DFT results

r2SCAN+rVV10 gives Cs2KPBr6 (P21/c) an unsigned quadrupole coupling constant (QCC) of K of 0.320 MHz, a max. NQR freq. (K) of 0.164 MHz, a principal component of the electric field gradient at the phosphorus site of -0.037 ×10²¹ V/m² and a quadrupole asymmetry parameter for phosphorus of 0.33. r2SCAN+U predicts that Co1 O4 S1 (Cmcm) has an unsigned quadrupole coupling constant (QCC) of S of 1.37 MHz and a max. NQR freq. (S) of 0.699 MHz. r²SCAN gives Ca2 Cu2 In1 (Cmmm) an unsigned quadrupole coupling constant (QCC) of Cu of 27.9 MHz, a max. NQR freq. (Cu) of 14.5 MHz, a principal component of the electric field gradient at the indium site of -12.9 ×10²¹ V/m², a quadrupole asymmetry parameter for indium of 0.18, an unsigned quadrupole coupling constant (QCC) of In of 241 MHz and a max. NQR freq. (In) of 40.0 MHz. r²SCAN gives Ca2 Cu4 Ga1 Sn3 (P-4m2) an unsigned quadrupole coupling constant (QCC) of Ga of 17.9 MHz and a max. NQR freq. (Ga) of 8.95 MHz. r2SCAN+U gives NaCo(SO4)2 (C2/m) an unsigned quadrupole coupling constant (QCC) of Co of 196 MHz, a max. NQR freq. (Co) of 41.9 MHz, a principal component of the electric field gradient at the sulfur site of -2.96 ×10²¹ V/m², a quadrupole asymmetry parameter for sulfur of 0.27, an unsigned quadrupole coupling constant (QCC) of S of 4.96 MHz and a max. NQR freq. (S) of 2.51 MHz. r²SCAN predicts that Au1 C1 Co1 La2 (P4/mmm) has an unsigned quadrupole coupling constant (QCC) of Co of 73.6 MHz, a max. NQR freq. (Co) of 15.8 MHz, a principal component of the electric field gradient at the carbon site of -3.05 ×10²¹ V/m² and a quadrupole asymmetry parameter for carbon of 0.00. r²SCAN gives Ca4 Mg1 N8 Ta3 (R-3m) an unsigned quadrupole coupling constant (QCC) of Ta of 1141 MHz and a max. NQR freq. (Ta) of 244 MHz. r²SCAN predicts that Ba2 Cu6 Ga1 Si1 (R-3m) has an unsigned quadrupole coupling constant (QCC) of Cu of 18.1 MHz, a max. NQR freq. (Cu) of 9.57 MHz, a principal component of the electric field gradient at the gallium site of -1.63 ×10²¹ V/m², a quadrupole asymmetry parameter for gallium of 0.00, an unsigned quadrupole coupling constant (QCC) of Ga of 6.76 MHz and a max. NQR freq. (Ga) of 3.38 MHz.